Simulation summary

amorphous HfO₂ surface bearing 6.7 OH groups per nm², reaction O-H* + HfCp2Me2 → O-Hf(C5H5)Me2* + CpH (HfCp2Me2 = bis(cyclopentadienyl)dimethylhafnium) at a full inhibitor layer of trimethoxy(propyl)silane (bound by Si(nPr)(OMe)3 + H* → SiC5H13O2* + CH4O; 2.5 per nm²), less one molecule per cell,, 1.19 nm² surface unit cell, gas-phase pressure of 10 Pa by transition-state theory on rev-vdW-DF2//r²SCAN+rVV10 (remark: not checked against measurements; from a constrained structure, not a true saddle; one patch of a glass that a learned potential made; with estimated vibrations) → log10 of the surface reaction rate constant relative to the adsorbed state, k in s⁻¹, T = 250 °C -15.6